DFT results

Formula, Space group, System, Functional, Ionization potential [eV]
Tl2PbGeS4, P21/c, "(100) surface, ending in Tl over S, from the bulk band edges", r²SCAN+rVV10, 5.20